{"formula": "NiCo3Se4S4", "sg": "#12", "xc": "r2SCAN+rVV10", "average distance from Se to its 3 nearest neighbors [angstrom]": 2.360, "average distance from S to its 3 nearest neighbors [angstrom]": 2.238}
{"formula": "InGa6N7", "sg": "R3", "xc": "DFT (r2SCAN)", "computed max. energy gap near E_F [eV]": 1.674, "computed gap between the highest occupied and lowest unoccupied levels [eV]": 1.674}
{"formula": "Pt6SiGe", "sg": "#8", "xc": "DFT-PBEsol", "mean atomic volume [A^3/atom]": 14.8}
{"formula": "Au6GeBi2", "sg": "P-3m1", "case": "(0001) surface, 11.6 Å film", "xc": "DFT-PBEsol", "work function [eV]": 4.92}
{"formula": "In2Ga5P4As3", "sg": "Cm", "case": "Zn substituting for Ga (site 2 of 5), 1 in 10", "xc": "DFT (r2SCAN)", "cell parameter a [angstrom]": 17.65, "cell length b [angstrom]": 3.947, "c [angstrom]": 9.843, "⟨d⟩ from the doped site to its 4 NNs [angstrom]": 2.407, "relative change in mean atomic volume [%]": -0.354}
{"formula": "awaruite (FeNi3)", "case": "(311) surface plane, t_film = 6.3 Å", "xc": "DFT (r2SCAN)", "near-Fermi-level density of states (DOS, window half-width ≈ 0.2 eV) [states/eV per atom]": 0.710, "spin polarization P close to the Fermi level [%]": -59.39, "max. atomic spin moment m_s [μB]": 3.296}
{"formula": "MgGeP2", "sg": "I-42d", "case": "Hf substituting for Mg, 1 in 8", "xc": "DFT-PBEsol", "remark": "doubtful", "net magnetic moment of the simulation cell (spin only) [μB]": 0.415, "max. atomic spin moment m_s [μB]": 0.100}
{"formula": "silver bismuth tungstate", "sg": "#12", "xc": "DFT-PBEsol", "computed max. energy gap near E_F [eV]": 2.430, "computed gap between the highest occupied and lowest unoccupied levels [eV]": 2.430}